c-BN:Cd (F-43m) with Cd_B on 1.56% of B sites, 1.3×10²¹ cm⁻³, neutral dopants arranged periodically, fixed undoped r2SCAN cell, without spin-orbit interaction by TASK on r2SCAN geometries (remark: not checked against measurements; the valence band edge is ill-defined) → doping-induced energy shift of the lowest VBM sublevel, majority spin -0.231 eV, share of the majority-spin VBM spectral weight carried by the lowest split level 68 %, shift due to doping of the second-lowest majority-spin level arising from the splitting of the valence band maximum (VBM) 0.516 eV, spectral weight of the second-lowest VBM-derived level (majority spin) 28 %
amorphous mixed oxide of indium, gallium and zinc in the atomic proportions 2:1:3, O atom (bonded to 2 In, 1 Ga and 1 Zn at 1.89 to 2.31 Å), sample 4, generated by quenching, no defect introduced by HSE06 on r2SCAN geometries (remark: such values missed their lab check; a learned potential made the glass) → ¹⁷O quadrupole coupling constant (C_Q) 2.29 MHz
wurtzite gallium mononitride, Mn_Ga–Si_Ga pair, charge +1, Cs symmetry, local vibrational mode: the 4th highest of 8, mainly a stretch of N-Si by DFT-r2SCAN (remark: may lie within the host's longitudinal optical band) → change in harmonic wavenumber when the defect's silicon-28 atom is replaced by silicon-30 -4.0 cm-1, isotopic shift in harmonic frequency on replacing ¹⁴N with ¹⁵N at a site 1.79 Å from the defect's Si -14.2 cm-1
low-cristobalite SiO2(101) (single-silanol coverage: 4.9 nm⁻²), band of the O-H stretch of weakly hydrogen-bonded OH bonded to Si (the higher in wavenumber of 2 such; 3 modes per cell) at the reacting site before the step O-H* + MoCl5 → O-MoCl4* + HCl, 1.6 nm² supercell by r2SCAN+rVV10 (remark: not checked against measurements) → infrared intensity I⊥ (per cell, field perpendicular to the surface plane) 13 km/mol
amorphous In-Ga-Zn oxide (In:Ga:Zn = 1:4:1), Ga atom (bonded to 5 O; 2.58 Å from the defect) at an O vacancy holding two H (charge +2; as one H on metal and a hydroxyl; the missing O was bonded to 1 In, 1 Ga and 1 Zn; nearest metals Ga at 2.1 Å, Zn at 2.2 Å, In at 2.7 Å, Ga at 2.8 Å and Zn at 3.1 Å) by DFT-r2SCAN (remark: such values missed their lab check; a learned potential made the glass) → C_Q (e²qQ/h) of ⁷¹Ga 11.2 MHz, asymmetry ηQ of the quadrupole coupling tensor 0.56
5-layer MoSe2 stacked AbA BcB CaC BcB CaC from bottom to top, stacking sequence read from the bottom up, capital letters denote anions by optB86b-vdW (remark: not checked against measurements) → lattice parameter fixed to that of the isolated monolayer 3.291 Å, electrostatic potential step Δφ across the slab (vacuum above minus below) -105.0 mV, 2D sheet polarization normal to the plane (positive toward the top) -0.930 pC/m
scandium trialuminide (Al3Sc) (space group Pm-3m, no. 221), random distribution of Ta on the Sc sublattice, 12.0 defects per 100 lattice sites, i.e. 48% of the Sc sublattice by DFT-PBEsol → minimum Ta–Ta nearest-neighbor distance 3.95 Å, shortest Ta–Sc distance 3.95 Å, shortest Ta–Al distance 2.76 Å, minimum Sc–Sc nearest-neighbor distance 3.98 Å, shortest Sc–Al distance 2.82 Å, minimum Al–Al nearest-neighbor distance 2.75 Å
W diffusion along the coincidence interface of Ru(0001) with two sheets of graphene, commensurate 13:16 surface cells, θ = 13.9°, ε(graphene) = -1%, -1% by r2SCAN+rVV10 (remark: the same calculation in r2SCAN missed its lab check; an idealized interface) → E_segr vs the solute in its ground-state site in bulk Ru (<0 = bound) -0.40 eV
Cu_Ni substitutional defect at the Σ5 (210)[001] symmetric tilt GB in NiSi2 (fluorite), one segregated atom for every 1.30 nm² of boundary by DFT-r2SCAN (remark: not checked against measurements) → minimum segregation energy over all sites, relative to a substitutional site in bulk NiSi2 (negative if bound) -1.27 eV
a-HfO2/a-In3GaZn2O8 stack, N on O's site with added H (charge 0; 0.9 Å into the amorphous In3GaZn2O8 from the interface; nearest its centre are H at 0.5 Å, N at 0.5 Å and Ga at 2.0 Å) in a stack by PBEsol on HSE06 geometries (remark: atoms' shifts narrowly missed their lab check; one small model of the interface) → defect-induced initial-state ΔEB(O 1s) for one atom at a distance of 3.5 Å from the defect center 0.00 eV, defect-induced initial-state ΔEB(O 1s) for one atom at a distance of 3.6 Å from the defect center 0.09 eV, defect-induced initial-state ΔEB(O 1s) for one atom at a distance of 4.2 Å from the defect center 0.01 eV, defect-induced initial-state ΔEB(O 1s) for one atom at a distance of 4.3 Å from the defect center -0.01 eV
fluorinated m-HfO2(-111) at a coverage of 18.3 F atoms nm⁻², C atom (bonded to 2 H, O and C; C-O 1.46 Å, C-C 1.50 Å) of intact adsorbed Si(OEt)4, coverage = 0.76/nm2 by r2SCAN ΔSCF on r2SCAN+rVV10 geometries (remark: its lab check passed, but had no case like this; the surface is metastable, as it has a lower form; a bond of the surface opens) → C 1s core-level binding energy (CLBE, from the surface's pre-adsorption vacuum level, aligned to one measured peak) 292.88 eV
Si dangling-bond defect of the Si_2O≡Si type near the interface of SiO2 on Si(001), 1.2 Å into the Si from interface 1, total charge +1, reaction: Si-H + H in a bond of the channel → bare Si + H2 by r2SCAN + transition-state theory with a kT/h prefactor (remark: one path at one site in one model; the same calculation in HSE06 missed its lab check) → log10 of the backward rate constant in s⁻¹, including ZPE correction, at 125 °C 3.9, log10 of the backward rate constant in s⁻¹, including ZPE correction, at 400 °C 7.8
Ga vacancy near the interface of Si3N4 on the polar faces of Al0.25Ga0.75N, distance into Al0.25Ga0.75N from interface 1 of 0.7 Å, interface 1 being the metal-polar (0001) face of Al0.25Ga0.75N against Si3N4, neighbours 4 N by TASK (remark: one site in one model; a metastable level in HSE06; includes a wider rearrangement of the stack; the same calculation in HSE06 missed its lab check) → ε(+2/+1) − E_VBM, Al0.25Ga0.75N 0.13 eV, ε(+1/0) − E_VBM, Al0.25Ga0.75N 1.52 eV
pristine (110) face of NiAl, ordered monolayer of the phosphonic acid C18H39O3P (R-PO(OH)2 → RPO3H* + ½ H2, R = octadecyl), 3.46 × 10¹⁴ molecules/cm², 2 per cell by optB88-vdW on rev-vdW-DF2 geometries (remark: this kind of calculation missed its lab check; such changes were mostly too negative; noisy by about 0.05 eV) → work function change upon coating -1.72 eV
reaction SiH3CH3* → CH3* + SiH3* on Si-terminated CoSi2(111) precovered with 5.4 CH3 per nm², 1.12 nm² surface supercell by rev-vdW-DF2 (remark: this method missed its lab check on clean surfaces' barriers; the surface itself rearranges; it binds differently on the clean surface) → difference in gas-referenced transition-state energy between the covered and clean surfaces (covered − clean) 0.05 eV
hydrogen interstitial (H_i) in amorphous Ga-Zn oxide with Ga:Zn = 1:5, 150-atom supercell, sample 2 by DD-PBE0 + transition-state theory with r2SCAN prefactors (remark: a learned potential made the glass; the activation energy is too high, to judge by measurements) → activation energy for defect diffusion (charge +1, 100–400 °C) 1.66 eV, log10 D0 (cm²/s), q = +1, 100–400 °C -0.5
aluminium oxide (Al2O3) (space group R-3c, no. 167), cleavage along a (01-12) plane doped with Ca at Al sites, corundum-type structure, 2.05 Ca per nm² or 1 per 2 primitive cells of the plane, neutral cell, cut between atomic planes 1.35 Å apart, with O outermost on both sides by DFT-r2SCAN → maximum local magnetic moment at a rigid opening of 0.25 Å 0.41 Bohr magnetons, maximum local magnetic moment at a rigid opening of 0.4 Å 0.40 Bohr magnetons, maximum local magnetic moment at a rigid opening of 0.45 Å 0.39 Bohr magnetons, maximum local magnetic moment at a rigid opening of 0.65 Å 0.38 Bohr magnetons, maximum local magnetic moment at a rigid opening of 0.9 Å 0.36 Bohr magnetons, maximum local magnetic moment at a rigid opening of 1.4 Å 0.33 Bohr magnetons
gas-phase dissociation Mn(OH)(acac) → Mn(OH) + acac, acac: acetylacetonato by B2GP-PLYP-D3(BJ)//ωB97X-D3(BJ) (remark: not checked against measurements) → 0 K bond dissociation energy 4.58 eV
the reaction cyclo[CCH2CH2CHCHCHCH2CH]* + O* → cyclo[CCH2CH2CCHCH2CHCH]* + OH* on Ir(100) by rev-vdW-DF2 → dTS(C-H), breaking bond 1.41 Å, d(H–O) at the transition state for the incipient bond 1.23 Å, modulus of the imaginary harmonic frequency of the transition structure on a rigid slab 1522 cm-1, q_Bader(ads) at the TS -0.94 e, ZPE correction to the forward barrier -0.23 eV
gaseous Nb(NtBu)Cl, name: (tert-butylimido)chloroniobium by CCSD(T)//ωB97X-D3(BJ) (remark: not checked against measurements) → vertical ionization energy 6.95 eV, IE_ad 6.77 eV, EA (vertical) 1.13 eV
amorphous In-Zn-O with In:Zn = 1:3, O atom (bonded to 1 In and 3 Zn at 1.93 to 2.13 Å), sample 5, generated by quenching, no defect introduced by DFT-r2SCAN (remark: such values missed their lab check; a learned potential made the glass) → ¹⁷O quadrupole coupling constant (C_Q) 1.65 MHz, asymmetry ηQ of the quadrupole coupling tensor 0.37
gold dialuminide (AuAl2) (space group Fm-3m, no. 225), P_i, most stable, P-for-Au kick-out, P surrounded by 8 Al, host Au relaxed off lattice sites, μ_P from PH3 with loss of H2 by RPBE on rescaled r2SCAN geometries (remark: not checked against measurements; the lowest interstitial has a host atom off its site, which may take a high barrier to reach; in the undisturbed crystal it would dissolve less, bind to vacancies more strongly and perhaps move faster) → heat of solution without zero-point correction 1.99 eV, zero-point-corrected dissolution energy (zero-point term from r²SCAN) 1.80 eV
clean Ta(110) surface, surface Ta atom (bonded to 10 Ta, and to W and 2 Cl of the adsorbate; level with the adsorbate-free surface's top heavy atom) beside the adsorbed product of the step WCl4* → WCl3* + Cl* (earlier: WCl5 dissociates at its bond to Cl), coverage = 0.81/nm2 by r2SCAN ΔSCF on r2SCAN+rVV10 geometries (remark: its lab check passed, but had no case like this; the product may have lower forms) → BE(Ta 4f7/2) relative to the Fermi edge with single-line experimental calibration 22.12 eV, binding energy offset of the tantalum 4f7/2 photoemission peak from the substrate's own peak 0.56 eV, initial-state contribution to the Ta 4f7/2 core-level shift relative to the substrate peak 0.51 eV, final-state contribution to the Ta 4f7/2 core-level shift relative to the substrate peak 0.05 eV
amorphous In-Ga-O with In:Ga = 1:1, O atom (bonded to 2 In and 1 Ga; 3.37 Å from the defect) at an O vacancy (charge 0; the missing O was bonded to 3 Ga; nearest metals Ga at 1.4 Å, Ga at 1.9 Å, Ga at 2.3 Å, In at 3.4 Å and Ga at 3.7 Å) by LAK on r2SCAN geometries (remark: such values missed their lab check; a learned potential made the glass) → ¹⁷O quadrupole coupling constant (C_Q) 5.02 MHz
the reactant complex of the gas-phase protolysis Hf(CH3O)3(NH2) + NH3 → Hf(CH3O)2(NH2)2 + CH3OH, singlet by ωB97M-V//ωB97X-D3(BJ) (remark: not checked against measurements) → relative enthalpy at 298 K (vs. separated reactants) -61.8 kJ/mol
interstitial O near the interface of amorphous HfO2 on amorphous Al2O3, 5.1 Å into the amorphous Al2O3 from interface 2, bonded to 2 O at charge +2, bonded to 3 Al at charge -2 by DFT-r2SCAN (remark: one site in one model; the defect moves or rebonds away from this site; its depth differs with its charge; the same calculation in HSE06 missed its lab check) → effective correlation energy U_eff at charge state +1 -0.44 eV, effective correlation energy U_eff at charge state 0 1.36 eV
amorphous Si3N4 with 4.3 NH2 and 4.3 NH per nm², etch step (*N)SiF3 + HF(g) + H2O(g) → *NH + H2O(g) + SiF4(g) (HF breaking the last Si-N back bond, with H2O as the proton's relay; once the site has reacted with 2 HF; the site also has a dative bond to *NH2), at the Si that starts bonded to F at 1.61, F at 1.61, F at 1.63, N at 1.72 and N at 2.15 Å, whose 1.72 Å bond breaks, 1.16 nm² cell by transition-state theory on RPBE//r2SCAN+rVV10 (remark: r2SCAN+rVV10 missed its lab check on barriers; a higher saddle may lie on the way; its edge-sharing tetrahedra may be unusually reactive; one patch of a glass that a learned potential made; one site of one small amorphous model; the surface is metastable, as it has a lower form) → log10(k/s⁻¹) for barrier crossing from the adsorbed state at 25 °C -19.1, log10(k/s⁻¹) for barrier crossing from the adsorbed state at 250 °C -6.2, log10(k/s⁻¹) for barrier crossing from the adsorbed state at 600 °C 0.7
α-gallia, S_O, neutral charge state, defect density 1×10²⁰ cm⁻³ by HSE06 (partly with r2SCAN force constants) + T-matrix and Boltzmann transport (remark: the same calculation in r2SCAN missed its lab check) → average phonon-defect relaxation rate 1/τ at 1.5 THz, force-constant change only 1.4 ns⁻¹, average phonon-defect relaxation rate 1/τ at 2 THz, force-constant change only 5.6 ns⁻¹, average phonon-defect relaxation rate 1/τ at 3 THz, force-constant change only 110 ns⁻¹, average phonon-defect relaxation rate 1/τ at 4 THz, force-constant change only 88 ns⁻¹, average phonon-defect relaxation rate 1/τ at 6 THz, force-constant change only 78 ns⁻¹, average phonon-defect relaxation rate 1/τ at 8 THz, force-constant change only 130 ns⁻¹
Cu-for-Si substitution at the Ti(0001)/Si-terminated CoSi2(111) CSL interface, one solute per 0.86 nm² of interface, lattice-matched at 7:12 surface cells with a 10.9° twist, mismatch strain of -2.2% and -2.2% taken up by Ti by DFT-PBEsol (remark: the same calculation in r2SCAN missed its lab check; an idealized interface, with no sites tried inside the Ti; the partner has distorted; the interface was relaxed in a higher electronic state; the conductor would break within itself first) → solute-induced change in the work of separation per solute atom in the Rice-Wang model, solute on the CoSi2 side after fracture (negative = embrittling) 0.08 eV
interstitial Ni atom in a-SiC:H with 42% H, total cell charge 0, mean over cells of the lowest-energy site by r2SCAN+rVV10 on r2SCAN geometries (remark: not checked against measurements; the glass is a bond-switching model) → solution energy with bulk nickel as the reference state 0.87 eV, solution energy relative to a free Ni atom -3.98 eV
Ru2Al3 (space group I4/mmm, no. 139), Fe_Al, most stable of the symmetry-inequivalent sites, chemical-potential limits from the pure elements or the onset of spontaneous vacancies, other compounds neglected by DFT-r2SCAN (remark: not checked against measurements) → dissolution energy of Fe from bulk Fe (Ru-rich) 0.19 eV, dissolution energy of Fe from bulk Fe (Al-rich) 1.47 eV
cubic yttrium(III) oxide (space group Ia-3, no. 206), Fe_Y, charge +2, spin 3/2, on the Y site with 6 O at a mean 2.28 Å, about S6 symmetry, nucleus: O with 1 Fe at 1.94 Å and 3 Y at 2.39 to 2.42 Å, 1.94 Å from the atom with the most spin, mean of 6 alike by DFT-HSE06 → local p-channel spin population (PAW-sphere projection) -0.047 electrons